Simulation summary

We ran scalar-relativistic r2SCAN on a pair of neutral Na and Zr atoms in vacuum (screened-to-unscreened ratio of the internuclear potential, for the lowest state found) (remark: not checked against measurements; r2SCAN's free Zr atom has a configuration that isn't the lowest in CCSD(T)) and found that its screening function (2.4 Å apart) is 6.18e-05, its screening function (2.6 Å apart) is -0.000100 and its screening function (2.8 Å apart) is -0.000212.